Computed values

tetragonal magnesium manganese aluminum germanide (MgMn<sub>3</sub>Al<sub>2</sub>Ge<sub>2</sub>) in No. 115 by r2SCAN meta-GGA → net moment 0.47 μB/atom
triclinic GdZrO4 in P-1 by r2SCAN meta-GGA → energy of formation -3.36 eV/atom